Calculations on intermetallic MoAu₅ [P2/m, No. 10] with DFT-PBEsol yield an average DOS within approximately ±0.4 eV of the Fermi level of 0.805 states/eV per atom, a GH of 37.92 GPa, an E_VRH of 106.0 GPa, a maximum atom-resolved spin moment of 1.291 μB, a ν_VRH of 0.398 and a longitudinal wave speed cL in a polycrystal of 3.549 km s⁻¹.
When MnF3 (monoclinic, C2/c) is measured, the ordered moment is 4 μB (for Mn, neutron diffraction). Calculations on manganese(III) fluoride [Pm3̄m, No. 221] (spins antiparallel between neighbouring (110) planes) with DFT (r2SCAN) yield an average DOS within approximately ±0.4 eV of the Fermi level of 0.382 states/eV per atom and a maximum atom-resolved spin moment of 3.363 μB.